First-principles data

| compound | case | functional | remark | binding energy E$_b$ of the ruthenium 3d5/2 level with respect to the Fermi energy after calibration to one experimental line [eV] | XPS chemical shift of Ru 3d5/2 from the substrate component [eV] |
|---|---|---|---|---|---|
| clean (0001) surface of ruthenium | surface Ru atom (bonded to H and 9 Ru, and to C of the adsorbate; level with the adsorbate-free surface's top heavy atom; one of 3 alike) beside reacted GaEt3 (split into C2H5Ga (on Ru) and 2 × C2H5 (on Ru)), surface coverage 0.99 nm⁻² | RPBE ΔSCF on r2SCAN+rVV10 geometries | its lab check passed, but had no case like this; other products may be lower | 279.77 | -0.22 |